We ran r2SCAN+rVV10 on K2YNpSe4 (P2/m) and found that its magnetisation is 0.20 T.